Computed values

Formula; Symmetry; System; experiment; Theory; Result
TiFe2Al; P4/mmm; -2.25% biaxial strain in the (100) plane; unstrained TiFe2Al (phase not stated): saturation moment per atom 0.0275 μB (4.2 K); PBEsol+SOC; magnetic moment 0.1 μB/atom
CsCuF6; R-3, No. 148; (10-10) in-plane biaxial strain of +1%; -; PET-OMAD-S (machine-learned potential); "energy relative to the unstrained cell 0.308 meV/atom; mean in-plane stress, positive in tension 0.291 GPa"